Within DFT (LDA), monoclinic Nb3NiO8 in #8 (using the V3NiO8 cell parameters) (remark: doubtful: a control may not isolate what it is meant to, or may not be quite as described) is found to have a total magnetic moment per atom of 0.1 μB/atom.

Ni2N in Pbcn (on the lattice of Mn2N) was studied in PBEsol+DMFT, where its largest screened d-shell local moment in the paramagnetic phase equals 0.144 μ_B, its instantaneous d-shell moment (maximum over sites) equals 1.115 μ_B and its m*/m_band equals 1.480.

1T-TaS2 was studied in HSE06+D3(BJ), where its ΔE_f equals -1.3 eV/atom. Measurements on TaS2 (hexagonal) find a formation enthalpy of -354 kJ/mol (298 K).

monoclinic IrCo4 in #12 (under uniaxial strain of -2.4% in the [100] direction) was studied in DFT (r2SCAN), where its theoretical E_gap equals 0.0 eV.

Within DFT (r2SCAN), orthorhombic HfSnS2Te2 in #74 ((001) biaxial strain, ε = -2.4%) is found to have an a of 7.660 Å, a unit-cell edge length b of 7.885 Å, a lattice parameter c of 10.89 Å, a volumetric mass density of 6.226 g/cc, an average nearest-neighbor distance ⟨d_NN⟩ of 2.659 Å and a shortest Te nearest-neighbour distance of 2.874 Å.

Within r²SCAN+rVV10, rhombohedral PbGe6Se3Te4 in #160 is found to have a volumetric mass density of 6.336 g/cc, an average nearest-neighbor distance ⟨d_NN⟩ of 2.797 Å, an a of 4.120 Å, a lattice parameter c of 74.35 Å and a mean Pb-site bond distance (CN = 6) of 3.187 Å.

trigonal PoAsBr in #156 was studied in PET-MAD-S 1.6+D3(BJ) (machine-learned potential), where its wavenumber of the lowest-lying optical phonon at the Brillouin zone centre (negative if imaginary) equals 61.40 1/cm.

Within DFT (r2SCAN), monoclinic CuWS4 in #13 is found to have a ΔE_f of -0.3 eV/atom.

Within WC, CaWO4 in P2/c (remark: doubtful: it includes the strain energy of another functional's geometry) is found to have a ΔE_f of -2.8 eV/atom. Experimentally, CaWO4 (I41/a) has a formation enthalpy of -392.5 kcal/mol, or -2.837 eV/atom (298 K).

triclinic C22H19NOSe in #1 was studied in r²SCAN+D3(BJ) (remark: without LO-TO splitting), where its highest-frequency Γ mode without LO–TO splitting equals 3198 1/cm.

Within DFT (PBEsol), Rb2CoF6 in Fm-3m (-3.6% uniaxial strain along [001]) is found to have a density of electronic states g(E) within roughly 0.2 eV on either side of the Fermi level of 0.891 states/eV per atom, a spin polarization ratio near the Fermi energy of -100 % and a maximum local spin moment of 0.776 μ_B.

Within DFT (PBEsol), cubic PuMg2 in #227 is found to have a density of electronic states g(E) within roughly 0.2 eV on either side of the Fermi level of 2.042 states/eV per atom, a spin polarization ratio near the Fermi energy of 53.07 %, a Voigt–Reuss–Hill shear modulus of 20.89 GPa, a VRH-averaged elastic modulus E of 53.01 GPa, an elastic tensor component C11 of 73.54 GPa and an elastic tensor component C12 of 20.63 GPa.